Crystal	Symmetry	Case	Theory	Result
ZrV2B2	I4/mmm, tetragonal	molybdenum on the vanadium site (Mo_V), 1 in every 10 substituted	r²SCAN	DOS within ~0.4 eV of E_F 0.443 states/eV per atom
Au4ZnGe	Fddd, orthorhombic	neutral missing germanium atom (v_Ge), relative to the pure elements, supercell of 36 atoms	PBEsol	energy of formation 0.6 eV